[r2SCAN+rVV10] Cl-covered Si(001)-2×1, reaction Ge2H6(g) + Cl* → GeH3* + GeH3Cl(g) (exchange with a surface group; the two bonds swap partners) at a surface Si atom, 2.36 nm² cell: zero-point energy correction to the activation energy from the adsorbed state = -0.02 eV, ΔE_ZPE of the TS with respect to the separated reactants = -0.01 eV, ZPE correction to the adsorption energy of the unreacted adsorbed state = 0.01 eV
[r2SCAN+rVV10] OH-terminated α-cristobalite SiO2(101), 4.9 single SiOH/nm², reaction O-Hf(NEt2)3* → O-Hf(NEt2)(NEtCHMe)* + HNEt2 (hydrogen transfer between ligands; following O-H* + Hf(NEt2)4 → O-Hf(NEt2)3* + HNEt2; the grafted Hf is bonded to one O and one OH of the surface), 1.63 nm² slab cell: ΔZPE‡ = -0.14 eV
[r2SCAN+rVV10] clean Si(001)-2×1, with one Ge atom just under the site, reaction SiH3CH3(g) → SiH2CH3* + H* (dissociative adsorption) at the two atoms of one dimer (bare Si and bare Si), 2.36 nm² cell: zero-point energy correction to the activation energy from the adsorbed state = -0.02 eV, ΔE_ZPE of the TS with respect to the separated reactants = 0.00 eV, ZPE correction to the adsorption energy of the unreacted adsorbed state = 0.03 eV, zero-point vibrational contribution to the energy of reaction, with the separated reactants as the zero of energy and the product as the final state = 0.05 eV